Simulation summary

Task: estimate the rev-vdW-DF2 result for gupeiite (Fe3Si) (moments aligned ferromagnetically) (remark: doubtful: it includes the strain energy of another functional's geometry).
Answer: formation enthalpy -0.33 eV per atom
Experiment gives Fe3Si (Fm-3m) a formation enthalpy of -93.8 kJ/mol, or -0.243 eV/atom (298 K).

Q: What does r2SCAN+SOC give for tetragonal Ba2Cu2BiSb (P-4m2, tetragonal)?
A: The formation enthalpy is -0.51 eV per atom.

Task: estimate the OFR2 result for monoclinic Ag4SiCS6 (Pm, monoclinic) (remark: doubtful: it includes the strain energy of another functional's geometry).
Answer: formation enthalpy -0.11 eV per atom

Q: What does PBEsol give for orthorhombic SrLuCuS2Se (Cmcm, orthorhombic)?
A: The formation enthalpy is -1.65 eV per atom.

Task: estimate the HSE06 result for tetragonal MoMnPt4Al2 (P4mm, tetragonal) (remark: doubtful: it includes the strain energy of another functional's geometry).
Answer: formation enthalpy -0.72 eV per atom

Task: estimate the MACE-MPA-0 (machine-learned potential) result for tetragonal Ag4TeSe5 (I4/m, tetragonal).
Answer: formation enthalpy -0.05 eV per atom

Task: estimate the PBEsol result for tetragonal Cs2TeAt6 (I4/mmm, tetragonal).
Answer: formation enthalpy -0.88 eV per atom

Q: What does LAK give for hexagonal PtAu15 (P-6m2, hexagonal)?
A: The formation enthalpy is 0.01 eV per atom.

Q: What does LAK give for HfTi3C2Se2 (P3m1) (remark: doubtful: it includes the strain energy of another functional's geometry)?
A: The formation enthalpy is -1.11 eV per atom.

Q: What does HSE06 give for tetragonal NiAgBi4 (P4/mmm, tetragonal) (remark: doubtful: it includes the strain energy of another functional's geometry)?
A: The formation enthalpy is 0.03 eV per atom.

Task: estimate the HSE06 result for trigonal Ni2AuSn2 (P3m1, trigonal) (remark: doubtful: it includes the strain energy of another functional's geometry).
Answer: formation enthalpy -0.25 eV per atom

Task: estimate the r2SCAN result for PtSeTe (P63mc) (remark: doubtful: it includes the strain energy of another functional's geometry).
Answer: formation enthalpy -0.07 eV per atom

Q: What does LDA give for cubic MoTlCl6 (Fm-3m, cubic) (remark: doubtful: it includes the strain energy of another functional's geometry)?
A: The formation enthalpy is -0.92 eV per atom.

Task: estimate the r2SCAN result for eitelite Na2MgC2O6.
Answer: formation enthalpy -2.08 eV per atom

Task: estimate the PBEsol result for triclinic Li2Ba7Pb2P12O40 (P-1, triclinic).
Answer: formation enthalpy -2.60 eV per atom

Q: What does MACE-MPA-0 (machine-learned potential) give for monoclinic Bi2Ge2Se7 (C2/m, monoclinic)?
A: The formation enthalpy is -0.13 eV per atom.

Task: estimate the r2SCAN result for orthorhombic Cu2MnI4 (Fmm2, orthorhombic).
Answer: formation enthalpy -0.60 eV per atom

Q: What does PET-OMat-S (machine-learned potential) give for trigonal Nb3Mn5Co3Al (P3m1, trigonal)?
A: The formation enthalpy is -0.23 eV per atom.

Task: estimate the HSE06 result for Rb2SCl4Br2 (I4/mmm).
Answer: formation enthalpy -0.94 eV per atom

Q: What does TM give for trigonal Mo3S2Te4 (P3m1, trigonal) (remark: doubtful: it includes the strain energy of another functional's geometry)?
A: The formation enthalpy is -0.34 eV per atom.

Q: What does AM05 give for cubic Hf4Ta4MnFe7 (P-43m, cubic) (remark: doubtful: it includes the strain energy of another functional's geometry)?
A: The formation enthalpy is -0.27 eV per atom.

Q: What does BEEF-vdW give for trigonal TiTa3Si2C6 (P3m1, trigonal)?
A: The formation enthalpy is -0.03 eV per atom.

Q: What does r2SCAN give for MgCd2F6 (P-31m)?
A: The formation enthalpy is -2.86 eV per atom.

Task: estimate the SevenNet-0 (machine-learned potential) result for BaLaO6I (P312).
Answer: formation enthalpy -1.95 eV per atom